First-principles data

1. reaction Ru(CH3)Cp(CO)2* → Ru(cyclo[CCHCHCHCH])(CH3)(CO)2* + H* on Ru(0001): optB88-vdW//rev-vdW-DF2 (remark: this method puts whole depositions too far uphill) energy change of the surface reaction, each species adsorbed on its own -1.38 eV
2. elementary step HCOOH* + I* → HCOO* + HI* on Mo(110): optB88-vdW//rev-vdW-DF2 (remark: not checked against measurements) energy change of the surface reaction, each species adsorbed on its own 1.32 eV
3. breakdown of CCHCH2CC already adsorbed on iridium (111) into CCH2CHC* and adsorbed C: RPBE//rev-vdW-DF2 (remark: not checked against measurements) energy change of the surface reaction, each species adsorbed on its own -0.26 eV
4. loss of one H atom from adsorbed SiHF2 to the W(110) surface, leaving SiF2* and H*: RPBE//rev-vdW-DF2 (remark: not checked against measurements) energy change of the surface reaction, each species adsorbed on its own -0.13 eV